First-principles data

crystal & space group & case & theory & remark & ionization energy [eV] \\
\hline
InGaSeTe & - & sheet & DFT-PBE & doubtful & 5.07 \\
NaNbO3 & R3c & (11-20) surface, 8.1 Å film & DFT-PBE & - & 7.21 \\
(100)-oriented O6Sr2TiZr surface & I4/m, No. 87 & film 11.2 angstroms in thickness & DFT-PBEsol & - & 6.18 \\
(001)-oriented orthorhombic InS surface & - & film 3.9 angstroms in thickness & DFT-PBEsol & - & 5.57 \\
(010)-oriented ordered Ge0.5Si0.5O2 surface & Cmmm, No. 65 & film 9.2 angstroms in thickness & DFT-PBEsol & - & 7.55 \\
(100)-oriented As2In3Sb surface & I-4m2, No. 119 & film 4.4 angstroms in thickness & DFT-PBEsol & - & 4.87 \\
(11-20)-oriented C2GaV surface & P63mc, No. 186 & film 4.9 angstroms in thickness & WC & - & 4.30 \\
Zr3SeS5 & - & sheet & hybrid DFT (HSE06) & - & 6.76 \\